Within r2SCAN meta-GGA, LaZn10Al2 in Fmmm is found to have a bulk modulus of 87 GPa.
Within r2SCAN meta-GGA, tetragonal WIr5Al4 in #123 is found to have a bulk modulus of 273 GPa.
Mg8PdIn2 in I4/mmm was studied in r2SCAN meta-GGA, where its bulk modulus equals 50 GPa.
monoclinic BaCu(TeO3)2 in #15 was studied in r2SCAN meta-GGA, where its bulk modulus equals 41 GPa.
Within r2SCAN meta-GGA, orthorhombic SrMgAgIn2 in #44 is found to have a bulk modulus of 46 GPa.
Within r2SCAN+U, monoclinic Fe2O(SO4)2 in #12 is found to have a bulk modulus of 57 GPa.
Within r2SCAN meta-GGA, orthorhombic LaMgAl in #74 is found to have a bulk modulus of 52 GPa.
Within r2SCAN meta-GGA, hexagonal Hf6ZnBi2 in #189 is found to have a bulk modulus of 115 GPa.
Within r2SCAN meta-GGA, tetragonal ThRh4B4 in #137 is found to have a bulk modulus of 249 GPa.
Within r2SCAN meta-GGA, tetragonal Ta3PdAg in #107 is found to have a bulk modulus of 192 GPa.
Within r2SCAN meta-GGA, PbSb2O6-type SrSb2O6 in P-31m is found to have a bulk modulus of 102 GPa.
Within r2SCAN meta-GGA, orthorhombic ZrTa2Ru in #71 is found to have a bulk modulus of 196 GPa.
monoclinic PbS3 in #11 was studied in r2SCAN+rVV10, where its bulk modulus equals 20 GPa.
Within r2SCAN meta-GGA, B2 PdAl in Pm-3m is found to have a bulk modulus of 172 GPa.
Within r2SCAN meta-GGA, trigonal Ni2Pt7 in #162 is found to have a bulk modulus of 247 GPa.
Hf2GeAs3 in P-4m2 was studied in r2SCAN meta-GGA, where its bulk modulus equals 121 GPa.
triclinic C7H13FeNO9 in #2 was studied in r2SCAN+U+rVV10, where its bulk modulus equals 26 GPa.
Within r2SCAN meta-GGA, tetragonal NbNi9Sn2 in #123 is found to have a bulk modulus of 198 GPa.
YIr6Ge4 in P-6m2 was studied in r2SCAN meta-GGA, where its bulk modulus equals 234 GPa.
Within r2SCAN meta-GGA, orthorhombic LaNiRhIn in #51 is found to have a bulk modulus of 83 GPa.
hexagonal Ru3Rh in #194 was studied in r2SCAN meta-GGA, where its bulk modulus equals 327 GPa.
triclinic MgCoO(PO4) in #2 was studied in r2SCAN+U, where its bulk modulus equals 130 GPa.
BaGeSi3O9 in P-6c2 was studied in r2SCAN meta-GGA, where its bulk modulus equals 136 GPa.
Within r2SCAN meta-GGA, monoclinic Hf2CuGe2 in #12 is found to have a bulk modulus of 149 GPa.